First-principles data

When CaF2 [Fm-3m] is calculated with AM05, the static dielectric constant is 8.6. Experimentally, CaF2 (Fm-3m) has a static permittivity of 6.8 (at 100 kHz).